| crystal | functional | remark | result |
|---|---|---|---|
| a-Hf–Al–O–N (29.4 at.% Hf, 6.5 at.% Al, 55.1 at.% O and 9 at.% N) | DFT-r2SCAN | a learned potential made the glass | static dielectric constant ε0 19.0 |
| a-In–Sn–Zn–Al–O (15.6 at.% In, 10.4 at.% Sn, 10.4 at.% Zn, 3.6 at.% Al and 60 at.% O) | r2SCAN with HSE06's shift | a learned potential made the glass | refractive index (633 nm) 2.061 |
| a-Hf–Al–O–N (31.2 at.% Hf, 3.5 at.% Al, 60.8 at.% O and 4.6 at.% N) | DFT-r2SCAN | a learned potential made the glass | static dielectric constant ε0 19.2 |
| a-Mg–Si–Al–Ta–O (20 at.% Mg, 9.6 at.% Si, 5.2 at.% Al, 5.2 at.% Ta and 60 at.% O) | DFT-HSE06 | a learned potential made the glass | calculated Eg (with band tails) 5.19 eV |
| a-GeTeS (atomic ratio Ge:Te:S = 45:22:33) | r2SCAN+rVV10 | a learned potential made the glass | density 4.319 g/cm^3; tensile modulus 26.3 GPa; mean coordination number ⟨r⟩ 2.88; average nearest-neighbor bond length 2.466 Å; ΔEf -0.0994 eV atom⁻¹ |
| a-AsTeSe (atomic ratio As:Te:Se = 17:51:32) | r2SCAN with HSE06's shift | a learned potential made the glass | refractive index (1550 nm) 4.268 |
| a-GeSeS (atomic ratio Ge:Se:S = 17:30:53) | r2SCAN+rVV10 | a learned potential made the glass | density 3.033 g/cm^3; tensile modulus 11.0 GPa; mean coordination number ⟨r⟩ 2.34; average nearest-neighbor bond length 2.239 Å; ΔEf -0.0820 eV atom⁻¹ |
| amorphous As37Se63 | DFT-HSE06 | a learned potential made the glass | calculated band gap excluding tail states 2.18 eV |
| a-Sn–Mg–Hf–In–O (19.8 at.% Sn, 9.2 at.% Mg, 5.9 at.% Hf, 1.8 at.% In and 63.3 at.% O) | r2SCAN with HSE06's shift | a learned potential made the glass | refractive index (633 nm) 1.991 |
| a-Sn–Zn–In–Ga–O (19.1 at.% Sn, 6.8 at.% Zn, 6.4 at.% In, 5.3 at.% Ga and 62.5 at.% O) | r2SCAN+rVV10 | a learned potential made the glass | density 6.372 g/cm^3; tensile modulus 117 GPa; avg. CN of cations 5.41; average nearest-neighbor bond length 2.054 Å; ΔEf -1.76 eV atom⁻¹ |
| amorphous Ge28Ga17Se55 | r2SCAN with HSE06's shift | a learned potential made the glass; this method failed a lab check: Tauc gap, between like materials | calculated Tauc gap energy ET 1.10 eV |
| a-In–Al–Mg–Zn–O (14.8 at.% In, 11.3 at.% Al, 10.4 at.% Mg, 7 at.% Zn and 56.5 at.% O) | r2SCAN with HSE06's shift | a learned potential made the glass | refractive index (633 nm) 1.892 |
| a-Si:H (54 at.% Si and 46 at.% H, mass density 2.156 g cm⁻³) | r2SCAN with HSE06's shift | a learned potential made the glass; this method failed a lab check: refractive index | refractive index (633 nm) 3.467 |
| a-La–Hf–Zr–O (18.2 at.% La, 10.5 at.% Hf, 7.6 at.% Zr and 63.6 at.% O) | r2SCAN with HSE06's shift | a learned potential made the glass | calculated Tauc gap energy ET 5.27 eV; refractive index (633 nm) 2.083 |
| amorphous Zr66La19Hf15 oxide | DFT-r2SCAN | a learned potential made the glass | static dielectric constant ε0 21.9 |
| a-Sn–Zn–Si–In–O (25.3 at.% Sn, 4.6 at.% Zn, 3.5 at.% Si, 1.8 at.% In and 64.9 at.% O) | DFT-r2SCAN | a learned potential made the glass | static dielectric constant ε0 13.1 |
| amorphous Ge5Te62Se33 | r2SCAN with HSE06's shift | a learned potential made the glass | refractive index (1550 nm) 4.231 |
| amorphous Ge41Sb19Te27Se13 | r2SCAN with HSE06's shift | a learned potential made the glass | refractive index (1550 nm) 4.716 |
| a-Hf–Al–O (21.7 at.% Hf, 13.9 at.% Al and 64.3 at.% O) | r2SCAN+rVV10 | a learned potential made the glass | density 7.558 g/cm^3; tensile modulus 151 GPa; avg. CN of cations 5.65; average nearest-neighbor bond length 2.008 Å; ΔEf -3.55 eV atom⁻¹ |
| a-Hf–La–O–N (30.5 at.% Hf, 5.8 at.% La, 51.6 at.% O and 12.1 at.% N) | DFT-r2SCAN | a learned potential made the glass | static dielectric constant ε0 21.1 |
| a-GeTeSe (atomic ratio Ge:Te:Se = 16:72:12) | r2SCAN with HSE06's shift | a learned potential made the glass | refractive index (1550 nm) 4.187 |
| a-Al–Si–Mg–O (24.8 at.% Al, 10.1 at.% Si, 3.9 at.% Mg and 61.2 at.% O) | DFT-r2SCAN | a learned potential made the glass | static dielectric constant ε0 7.49 |
| a-Si2Se3 | r2SCAN with HSE06's shift | a learned potential made the glass | refractive index (1550 nm) 2.242 |
| a-SiC0.37 (mass density 2.199 g cm⁻³) | r2SCAN with HSE06's shift | a learned potential made the glass; this method failed a lab check: refractive index | refractive index (633 nm) 3.690 |